Simulation summary

We ran ωB97X-D3(BJ) on gaseous TeCl(NCO)⁺ (doublet, cation of: chloro(isocyanato)tellurium) and found that its d(Te–Cl) is 2.244 Å, its d(Te–N) is 1.913 Å and its θ(Cl–Te–N) is 102 °.